Calculated properties

Formula, Symmetry, System, Functional, Remark, Result
tetragonal Tl2AsBi, #122, constrained to the In2AsBi lattice, WC, -, density of states within about 0.2 eV of the Fermi level 0.139 states/eV per atom
Mo5Pt4Mn, P4/mmm, -, PBEsol, doubtful, density of states within about 0.2 eV of the Fermi level 0.854 states/eV per atom
cubic MnAgCuAl, #216, (001) plane strained biaxially by +2%, vdW-DF-cx, -, density of states within about 0.2 eV of the Fermi level 0.337 states/eV per atom; mean Fermi velocity 7.693 10⁵ m/s; spin polarisation near the Fermi level -7.42 %; largest spin moment on one atom 3.661 μB
tetragonal Sr2Ir4InGe3, #115, constrained to the Ca2Ir4InGe3 lattice, r²SCAN+SOC, -, density of states within about 0.2 eV of the Fermi level 0.438 states/eV per atom
CrRu8, I4/mmm, -, HSE06, -, density of states within about 0.2 eV of the Fermi level 0.838 states/eV per atom; shear modulus (Hill average) 179.3 GPa; Young's modulus (Hill average) 458.5 GPa; elastic constant C11 634.1 GPa; elastic constant C12 131.2 GPa; elastic constant C13 264.5 GPa
trigonal Sc2CuIn3, #156, -, PBEsol, -, density of states within about 0.2 eV of the Fermi level 0.284 states/eV per atom; shear modulus (Hill average) 43.07 GPa; Young's modulus (Hill average) 108.8 GPa; elastic constant C11 144.9 GPa; elastic constant C12 70.36 GPa; elastic constant C13 43.29 GPa
tetragonal Ru3CoAl4, #139, -, LDA, -, density of states within about 0.2 eV of the Fermi level 0.640 states/eV per atom
tetragonal Ni2AuSn, #123, -, PBEsol, -, density of states within about 0.2 eV of the Fermi level 0.589 states/eV per atom; mean Fermi velocity 3.851 10⁵ m/s